{"compound": "trigonal IrMgRbCl₆", "space_group": "P312", "method": "r2SCAN", "remark": "doubtful", "reciprocal of the direction-averaged inverse hole effective mass [m0]": 3.594}
{"compound": "rhombohedral PtSrBr₆", "space_group": "R3̄", "method": "AM05", "reciprocal of the direction-averaged inverse hole effective mass [m0]": 1.808, "Hill-averaged shear modulus G_H [GPa]": 8.53, "VRH Young's modulus [GPa]": 23.27, "C11 [GPa]": 41.57, "C12 [GPa]": 20.38}